Task: estimate the GGA-PBE result for Li2HfMoO6 in C2 (-2.4% biaxial strain in the (010) plane).
Answer: volume 12.1 Å³ per atom

Q: What does GGA-PBEsol give for ordered CoIrGe0.5Si1.5 in Pm?
A: The volume is 12.8 Å³ per atom.

Q: What does PET-MAD-S 1.6 (machine-learned potential) give for Ga3AlSb4 in Amm2 (-1% uniaxial strain along [010])?
A: The volume is 28.9 Å³ per atom.

Task: estimate the WC result for ordered Cd0.5Zn0.5O in Cm (initial space group Cm, form 2).
Answer: volume 13.9 Å³ per atom